DFT results

With PET-OMat-S (machine-learned potential), we obtain for HfZrTi₂Cr₈ (P3m1, trigonal) a VRH shear modulus G of 53.41 GPa, a Young's modulus (Voigt–Reuss–Hill average) of 146.0 GPa, a single-crystal elastic constant C11 of 262.7 GPa, a single-crystal elastic constant C12 of 144.0 GPa, a single-crystal elastic constant C13 of 139.4 GPa and a single-crystal elastic constant C33 of 271.2 GPa.

Calculations on HgZn₃S₃Se (P3m1, trigonal) with Stillinger-Weber (force field) yield a VRH shear modulus G of 25.19 GPa, a Young's modulus (Voigt–Reuss–Hill average) of 68.24 GPa, a single-crystal elastic constant C11 of 108.7 GPa, a single-crystal elastic constant C12 of 59.74 GPa, a single-crystal elastic constant C13 of 61.07 GPa and a single-crystal elastic constant C33 of 125.7 GPa.

With PBEsol, we obtain for indium(I) chloride (Cmcm, orthorhombic) a VRH shear modulus G of 8.52 GPa and a Young's modulus (Voigt–Reuss–Hill average) of 22.59 GPa.

As measured, CdTe (F-43m) has a shear modulus of 13.9 GPa (polycrystal), a Young's modulus of 37 GPa (zincblende), a C11 of 53.5 GPa (300 K), a C12 of 37.4 GPa (293 K) and a C44 of 20.4 GPa (cubic). With TPSS, we obtain for cubic cadmium telluride (F4̄3m, cubic) a VRH shear modulus G of 13.21 GPa, a Young's modulus (Voigt–Reuss–Hill average) of 35.18 GPa, a single-crystal elastic constant C11 of 45.54 GPa, a single-crystal elastic constant C12 of 29.53 GPa and a single-crystal elastic constant C44 of 18.48 GPa.

With SevenNet-l3i5 (machine-learned potential), we obtain for CuNbO₃ (R3̄c, rhombohedral) a VRH shear modulus G of 50.15 GPa, a Young's modulus (Voigt–Reuss–Hill average) of 138.8 GPa, a single-crystal elastic constant C11 of 299.8 GPa, a single-crystal elastic constant C12 of 188.4 GPa, a single-crystal elastic constant C13 of 157.1 GPa and a single-crystal elastic constant C33 of 228.4 GPa.

With rigid-ion Morse (force field), we obtain for MgZnTi₂O₆ (Cm, monoclinic) (remark: doubtful: it relaxed to a cell whose proportions differ from the given one's by over 8%) a VRH shear modulus G of 53.87 GPa, a Young's modulus (Voigt–Reuss–Hill average) of 136.4 GPa, a Hill-averaged Poisson ratio of 0.266, an aggregate compressional wave velocity V_P of 6.422 km s⁻¹, a transverse wave speed c_T in a polycrystalline solid of 3.624 km s⁻¹ and a θ_D from the mean sound velocity of 533.4 K.

Calculations on CaScSi (P4/nmm, tetragonal) with MACE-MPA-0 (machine-learned potential) yield a VRH shear modulus G of 29.18 GPa, a Young's modulus (Voigt–Reuss–Hill average) of 72.15 GPa, a single-crystal elastic constant C11 of 88.16 GPa, a single-crystal elastic constant C12 of 24.53 GPa, a single-crystal elastic constant C13 of 33.30 GPa and a single-crystal elastic constant C33 of 56.96 GPa.

Calculations on CsCdAs₃O₆ (R3, rhombohedral) with PBEsol yield a VRH shear modulus G of 11.58 GPa, a Young's modulus (Voigt–Reuss–Hill average) of 30.17 GPa, a single-crystal elastic constant C11 of 32.91 GPa, a single-crystal elastic constant C12 of 17.63 GPa and a single-crystal elastic constant C13 of 16.39 GPa.

Calculations on GaSc₄N₅ (R3̄m, rhombohedral) with PET-OMAD-S (machine-learned potential) yield a VRH shear modulus G of 119.9 GPa, a Young's modulus (Voigt–Reuss–Hill average) of 298.1 GPa, a single-crystal elastic constant C11 of 390.7 GPa, a single-crystal elastic constant C12 of 105.6 GPa, a single-crystal elastic constant C13 of 86.15 GPa and a single-crystal elastic constant C33 of 401.5 GPa.

With PET-OMAD-S (machine-learned potential), we obtain for CuAlSiSe₄ (Ama2, orthorhombic) a VRH shear modulus G of 16.89 GPa, a Young's modulus (Voigt–Reuss–Hill average) of 44.39 GPa, a highest zone-center phonon frequency of the computed cell of 436.1 cm^-1 and an energy relative to the ordered I4̄ structure of 137.0 meV per atom.

Measurements on Ge (Fd-3m) find a shear modulus of 54.5 GPa (isotropic aggregate from single-crystal elastic constants), a Young's modulus of 132 GPa, a C11 of 128.9 GPa (single crystal, 298 K), a C12 of 48.23 GPa (single crystal, 298 K) and a C44 of 67.1 GPa (diamond structure). With r2SCAN, we obtain for diamond-cubic germanium a VRH shear modulus G of 54.98 GPa, a Young's modulus (Voigt–Reuss–Hill average) of 132.0 GPa, a single-crystal elastic constant C11 of 127.6 GPa, a single-crystal elastic constant C12 of 46.20 GPa and a single-crystal elastic constant C44 of 67.23 GPa.

With PET-OMat-S (machine-learned potential), we obtain for TaRuRhCo (Pmmm, orthorhombic) a VRH shear modulus G of 125.6 GPa, a Young's modulus (Voigt–Reuss–Hill average) of 321.8 GPa, a Hill-averaged Poisson ratio of 0.281, an aggregate compressional wave velocity V_P of 5.580 km s⁻¹, a transverse wave speed c_T in a polycrystalline solid of 3.079 km s⁻¹ and a θ_D from the mean sound velocity of 424.7 K.

Calculations on Ba₂ZrSnO₆ (P4/mmm, tetragonal) with MACE-MPA-0 (machine-learned potential) yield a VRH shear modulus G of 82.98 GPa, a Young's modulus (Voigt–Reuss–Hill average) of 207.5 GPa, a single-crystal elastic constant C11 of 250.3 GPa, a single-crystal elastic constant C12 of 91.18 GPa, a single-crystal elastic constant C13 of 77.97 GPa and a single-crystal elastic constant C33 of 251.9 GPa.

Calculations on In2GaP2As (P-3m1) with PET-MAD-S 1.6 (machine-learned potential) yield a VRH shear modulus G of 17.39 GPa, a Young's modulus (Voigt–Reuss–Hill average) of 48.47 GPa, a single-crystal elastic constant C11 of 93.25 GPa, a single-crystal elastic constant C12 of 84.12 GPa, a single-crystal elastic constant C13 of 51.48 GPa and a single-crystal elastic constant C33 of 121.6 GPa.

Calculations on GeZr₂O₆ (C222, orthorhombic) with rigid-ion Morse (force field) yield a VRH shear modulus G of 7.71 GPa and a Young's modulus (Voigt–Reuss–Hill average) of 22.47 GPa.

Calculations on CoAl₅ (R3̄c, rhombohedral) with PET-OMat-S (machine-learned potential) yield a VRH shear modulus G of 22.44 GPa, a Young's modulus (Voigt–Reuss–Hill average) of 63.26 GPa, a single-crystal elastic constant C11 of 161.7 GPa, a single-crystal elastic constant C12 of 95.59 GPa, a single-crystal elastic constant C13 of 98.97 GPa and a single-crystal elastic constant C33 of 141.0 GPa.